Ni2CoRu (Cc, No. 9), +1.2% uniaxial strain along [100]
functional: DFT-PBE
longest distance from Co to its first shell of neighbours: 2.622 Å
mean transverse strain: -0.322 %

TiWO4 (Cmmm, No. 65)
functional: DFT-PBE
volume: 11.0 Å³/atom

Sb2SeTe2, 2D form, +2% uniaxial strain along a shortest lattice vector
functional: DFT-PBEsol
ionization energy: 4.96 eV

WS3 (P6/mmm, No. 191)
functional: DFT-PBE
elastic constant C33: 198.5 GPa
elastic constant C44: 18.05 GPa

MgSiAs2 (R-3m, No. 166)
functional: DFT (r2SCAN)
density of states within about 0.2 eV of the Fermi level: 0.382 states/eV per atom
mean Fermi velocity: 6.448 10⁵ m/s

Sr2ZrTiO6 (P4mm)
functional: DFT-PBEsol
energy relative to the Pmm2 structure: 2.24 meV/atom

In4Cu7Ni (P-3m1, No. 164), at 8 GPa
functional: DFT (r2SCAN)
volume: 13.8 Å³/atom

Al2InSb3 (P3m1, No. 156), -0.5% uniaxial strain along [0001]
functional: HSE06@PBE
computed smallest direct gap: 1.411 eV

cubic perovskite CsCdF3 (Pm-3m), +3.6% uniaxial strain along [001]
functional: HSE06@PBE
computed smallest direct gap: 6.444 eV

ZnC6 (P6/mmm, No. 191), on the lattice of AgC6
functional: DFT (LDA)
remark: doubtful: it relaxed to a cell whose proportions differ from the given one's by over 8%
density of states within about 0.2 eV of the Fermi level: 0.068 states/eV per atom

FeCoNi (P3m1), +3% uniaxial strain along [0001]
functional: DFT-PBE
computed band gap: 0.00 eV

Al3Ga2Sb2As3 (Cm, No. 8)
functional: HSE06@PBE
computed band gap: 1.47 eV

Mo2SSeTe2 (P3m1, No. 156), +0.75% biaxial strain in the (0001) plane
functional: HSE06@PBE
remark: doubtful: the step to a band edge, which was taken from another method's bands, may not hold here
computed smallest direct gap: 0.896 eV

rutile VO2 (P42/mnm, No. 136)
functional: DFT-PBE
net moment: 0.33 μB/atom

MnBr2, 2D form, +0.5% biaxial strain in its plane
functional: DFT (r2SCAN)
electron affinity: 3.86 eV

CuCo (P-6m2, No. 187), -2.4% biaxial strain in the (11-20) plane, other dimensions held
functional: DFT-PBEsol
net moment: 0.76 μB/atom